According to MACE-MPA-0 (machine-learned potential), BaFe2S4 (#87) (uniaxial ε_[001] = -1.5%, ε⊥ = 0) has a strain energy of 1.667 meV/atom and a uniaxial stress (tension positive) of -1.789 GPa.
According to DFT-PBEsol, ordered NiGe0.5Si0.5 (#11) (ε_[100] = -1.2%, uniaxial) (remark: doubtful) has a strain energy of 1.067 meV/atom.
At the PET-OMAD-S (machine-learned potential) level, wurtzite ZnS (P63mc) (+1.6% uniaxial strain along [11-20]) shows a strain energy of 1.367 meV/atom and a uniaxial stress (tension positive) of 1.414 GPa.
At the SevenNet-0 (machine-learned potential) level, MnP-type PtGe (Pnma) (+0.5% biaxial strain in the (001) plane) shows a strain energy of 0.251 meV/atom and a mean in-plane stress σ∥ (positive = tensile) of 0.496 GPa.
At the PET-OMAD-S+D3(BJ) (machine-learned potential) level, AlGaO3 (#8) (-1% biaxial strain parallel to (001)) shows a strain energy of 2.027 meV/atom and a mean in-plane stress σ∥ (positive = tensile) of -3.302 GPa.
At the DFT-PBEsol level, AlGaNP (#156) (ε_[11-20] = -2.4%, uniaxial) shows a strain energy of 3.475 meV/atom and a uniaxial stress (tension positive) of -3.183 GPa.
At the SevenNet-0 (machine-learned potential) level, CoMnTe4Zr12 (#189) (+3% biaxial strain parallel to (0001)) shows a strain energy of 15.62 meV/atom and a mean in-plane stress σ∥ (positive = tensile) of 3.797 GPa.
According to PET-MAD-S 1.6 (machine-learned potential), GaAl3N4 (Pm) (-3% uniaxial strain along [100]) has a strain energy of 9.810 meV/atom and a uniaxial stress (tension positive) of -9.549 GPa.